Simulation summary

HSE06 at r2SCAN's lattice gives the Zn_{Ga}-Si_{Ga} associate in CuAu-I ordered In0.5Ga0.5As in P-4m2, No. 115 (In and Ga in alternate (001) planes (the real alloy is mostly random), charge 0, Cs symmetry, local vibrational mode: the highest of 3) a harmonic frequency calculated in the 64-atom host supercell with one k-point of 378 cm-1.
rev-vdW-DF2 predicts that the reaction Ti(CH3)2Cp2* → Ti(CH3)2(Cp)* + (Cp)* on Si-terminated C54-TiSi2(111) precovered with 5.5 I per nm² (1.82 nm² cell) (remark: this method missed its lab check on clean surfaces' barriers; DFT didn't follow the whole path; it binds differently on the clean surface) has a transition-state destabilisation relative to the clean surface, both energies referenced to the gas (positive = less stable) of 0.43 eV.
RPBE//rev-vdW-DF2 gives the reaction Ta((CH3)3CN)(N(CH3)2)2(NH)* + H* → Ta((CH3)3CN)(N(CH3)2)(NH)* + HN(CH3)2* on N-terminated ε-TaN(10-11) (remark: this method puts whole depositions too far uphill) an energy change of the surface reaction, each species adsorbed on its own of -0.69 eV.
HSE06 predicts that the point defect Ag_{Ga} in zinc-blende gallium(III) phosphide in F-43m, No. 216 (remark: this charge state isn't settled) has a closest silver–phosphorus distance, charge state +1 of 2.41 Å, an off-center distance of the Ag dopant, charge state +1 of 0.04 Å, a closest silver–phosphorus distance, charge state 0 of 2.41 Å, an off-center distance of the Ag dopant, charge state 0 of 0.06 Å, a closest silver–phosphorus distance, charge state -2 of 2.39 Å and an off-center distance of the Ag dopant, charge state -2 of 0.04 Å.